Task: estimate the PBEsol result for layered hexagonal (held flat) GaN with Li on 2.08% of the cation sites and Hf on 4.17% of the cation sites (stress-free, one quasi-random Ga45Hf2LiN48 cell) (remark: not checked against measurements).
Answer: energy relative to the wurtzite-type (B4) structure 393.4 meV per formula unit

Q: What does PBEsol give for NaCl-type ZnO with 8.33% Na and 8.33% Sc substitution on the cation sublattice (stress-free, one quasi-random Zn40Na4Sc4O48 cell) (remark: the same calculation in r2SCAN+rVV10 missed its lab check)?
A: The energy relative to the wurtzite-type (B4) structure is 95.0 meV per formula unit.

Task: estimate the PBEsol result for sphalerite-type GaN with Sr and Ge occupying 16.7% and 16.7% of the cation sublattice, respectively (stress-free, one quasi-random Ga32Sr8Ge8N48 cell) (remark: not checked against measurements).
Answer: energy relative to the wurtzite-type (B4) structure 39.5 meV per formula unit

Q: What does LDA give for layered hexagonal (held flat) GaN with Sr on 12.5% of the cation sites and Ge on 12.5% of the cation sites (stress-free, one quasi-random Ga36Sr6Ge6N48 cell) (remark: not checked against measurements)?
A: The energy relative to the wurtzite-type (B4) structure is 415.5 meV per formula unit.